Simulation summary

Zr4TiAl3 in Pmma was studied in r2SCAN meta-GGA, where its 4d orbital population per Zr atom (occupied states) equals 3.2, its occupied Zr 4d band centre relative to EF equals -1.63 eV, its 3d orbital population per Ti atom (occupied states) equals 2.8, its occupied Ti 3d band centre relative to EF equals -1.09 eV, its 3p orbital population per Al atom (occupied states) equals 2.3 and its occupied Al 3p band centre relative to EF equals -2.42 eV.
Within r2SCAN+rVV10, C4H4ClNOS in P2_1/c is found to have a 2p orbital population per C atom (occupied states) of 2.6, a band center ε_2p − E_VBM of occupied C states of -5.41 eV, a 1s orbital population per H atom (occupied states) of 0.6, a band center ε_1s − E_VBM of occupied H states of -5.58 eV, a 2p orbital population per O atom (occupied states) of 4.7 and a band center ε_2p − E_VBM of occupied O states of -3.12 eV.
Within r2SCAN meta-GGA, MgFePt6 in P4/mmm is found to have a 3d orbital population per Fe atom (occupied states) of 6.4, an occupied Fe 3d band centre relative to EF of -4.16 eV, a 5d orbital population per Pt atom (occupied states) of 9.0 and an occupied Pt 5d band centre relative to EF of -3.51 eV.
CaLaCrTaO6 in Pc was studied in r2SCAN+U, where its 5d orbital population per La atom (occupied states) equals 1.2, its band center ε_5d − E_VBM of occupied La states equals -5.34 eV, its 4f orbital population per La atom (occupied states) equals 0.2, its band center ε_4f − E_VBM of occupied La states equals -4.32 eV, its 3d orbital population per Cr atom (occupied states) equals 4.4 and its band center ε_3d − E_VBM of occupied Cr states equals -2.00 eV.